Computed values

- SrMg$_6$Ge$_2$ [P4/mmm], zinc at the germanium position (Zn$_{Ge}$), 1 out of 8: r2SCAN+SOC N(E) within ~0.4 eV of E$_F$ 0.302 states/eV per atom